Calculated properties

When K2Co2ZrO6 (space group C2/m) is calculated with r2SCAN, the magnetic moment per atom is 0.00 μB/atom.

When Fe5Ni (space group P-3m1) is calculated with PBEsol, the magnetic moment per atom is 2.23 μB/atom.

When Ba2CrReO6 (space group Fm-3m) is calculated with PBE (remark: doubtful), the magnetic moment per atom is 0.10 μB/atom.

When MnTe2 (space group P63/mmc) is calculated with r2SCAN, the magnetic moment per atom is 1.01 μB/atom.